First-principles data

Compound, Space group, Theory, Density of states within about 0.2 eV of the Fermi level [states/eV per atom]
V₃BC₃, "Imm2, no. 44", DFT-HSE06, 0.469